Calculations on Mg2AuInS4 (space group Cm) with HSE06 yield a volume of 23.6 Å³ per atom. Calculations on a (001)-oriented PbGeSe$_{2}$ surface (space group Pm) with r2SCAN+rVV10 (remark: may be polar) yield a surface energy of 0.38 J/m². With r2SCAN, we obtain for BaNbS$_{3}$ (space group P6$_{3}$/mmc) an energy of formation of -1.74 eV per atom. With r2SCAN+rVV10, we obtain for a (110)-oriented Mg$_{2}$ZnS$_{3}$ surface (space group Cmc2$_{1}$) an ionization potential of 6.74 eV.